Simulation summary

Task: estimate the r²SCAN+D3(BJ) result for Hf$_3$VN$_4$ (hafnium vanadium nitride) [No. 221] (remark: not the ground state; doubtful: the cells may be in different spin or electronic states, so their differences needn't come from the stated change).
Answer: mixing enthalpy with respect to Fm$\bar{3}$m HfN and Fm$\bar{3}$m VN -62.09 meV/atom